DFT results

At the rev-vdW-DF2 level, MgPd4Sn2Sr(11-20) surface (R-3m) (11.3 Å thick film) (remark: doubtful) shows a density of states N(E) averaged over approximately E_F ± 0.2 eV of 0.480 states/eV per atom.
According to r2SCAN+D3(BJ)-ATM, Cd substituting for In in Y2ScInN4 (Pmm2) (1 in 4) (remark: doubtful: the moment doesn't fit the electron count, so bands are partly filled on this k-mesh) has a total magnetic moment per cell of 0.639 μB and a largest local magnetic moment (spin contribution) of 0.114 μB.